{"formula": "hexagonal Ba2Ag2SbP", "sg": "#187", "case": "T = 300 K", "xc": "r2SCAN+rVV10", "remark": "These force constants put the top of the spectrum at 240 cm⁻¹, where frozen waves give 228, so the fit is doubtful", "wavenumber below which modes carry 50% of the heat in a polycrystal with 100 nm grains [cm⁻¹]": 53, "wavenumber below which modes carry 90% of the heat in a polycrystal with 100 nm grains [cm⁻¹]": 102}
{"formula": "WMoTe2Se2", "sg": "P3m1", "case": "at 300 K", "xc": "r2SCAN+rVV10", "wavenumber below which modes carry 50% of the heat in a polycrystal with 100 nm grains [cm⁻¹]": 70, "wavenumber below which modes carry 90% of the heat in a polycrystal with 100 nm grains [cm⁻¹]": 116}